{"compound": "nickel trialuminide", "space_group": "#47", "system": "+0.8% biaxial strain in the (001) plane", "method": "r²SCAN", "maximum first-shell bond length around nickel [angstrom]": 2.805, "strain perpendicular to the (001) plane [%]": -1.028}
{"compound": "MoW5Ir4Ni2", "space_group": "Cm", "system": "+1.2% biaxial strain in the (001) plane", "method": "r²SCAN", "maximum first-shell bond length around nickel [angstrom]": 2.787, "strain perpendicular to the (001) plane [%]": -1.296}
{"compound": "NiCo₆Ti₅", "space_group": "#71", "system": "at 4.5 GPa", "method": "r²SCAN", "maximum first-shell bond length around nickel [angstrom]": 2.634, "relative volume variation [%]": -2.106}
{"compound": "Ti5Pd2NiSi8", "space_group": "Pm", "system": "+2% biaxial strain in the (001) plane", "method": "r²SCAN", "maximum first-shell bond length around nickel [angstrom]": 2.527, "strain perpendicular to the (001) plane [%]": -1.698}